First-principles data

bare (0001)-oriented ruthenium surface, surface Ru atom (bonded to 9 Ru, and to 2 C and Co of the adsorbate; 0.1 Å above the adsorbate-free surface's top heavy atom; one of 2 alike) beside intact adsorbed dicobalt hexacarbonyl tert-butylacetylene, coverage 0.63 per nm² by PBEsol ΔSCF on r2SCAN+rVV10 geometries (remark: its lab check passed, but had no case like this; partly dissociated, with a bond stretched by over 18%) → binding energy of the Ru 3d5/2 photoemission line (zero at the Fermi level, calibrated using one measured line) 279.86 eV, Ru 3d5/2 chemical shift referenced to the substrate's own Ru 3d5/2 line -0.14 eV